Simulation summary

GaAlZn3CdAg2S8 (No. 1); HSE06 (remark: doubtful: it includes the strain energy of another functional's geometry); energy of mixing from Ag2CdZn3Ga2S8 and Ag2CdZn3Al2S8 in the P1 structure: 0.335 meV/atom